DFT results

4H-SrTiO3 (stress-free, space group Cmc21) was studied in r2SCAN+rVV10 (remark: not checked against measurements; the 4H hexagonal cell's phonons weren't tested), where its mean bond length of Sr equals 2.730 Å, its effective coordination number of Sr equals 9.7, its mean bond length of Ti equals 1.930 Å and its effective coordination number of Ti equals 5.4.